Computed values

* CrMnB (space group C2/c, monoclinic): r2SCAN magnetic moment 0.00 μB per atom
* FePdBr6 (space group C2/m): r2SCAN+U+rVV10 magnetic moment 0.00 μB per atom
* Nb5Mo4Cr (space group P4/mmm, tetragonal): r2SCAN magnetic moment 0.00 μB per atom
* Ba2UMg2As4 (space group C2/m, monoclinic): r2SCAN+rVV10 magnetic moment 0.00 μB per atom
* Ni7ZnSb2 (space group I4/mmm, tetragonal): r2SCAN magnetic moment 0.00 μB per atom
* Pu2Sc2CBi2 (space group I4/mmm, tetragonal): r2SCAN magnetic moment 1.71 μB per atom
* GeVF5 (space group C2/c, monoclinic): r2SCAN+U magnetic moment 0.29 μB per atom
* NiPdAu2 (space group P4/mmm, tetragonal): r2SCAN magnetic moment 0.00 μB per atom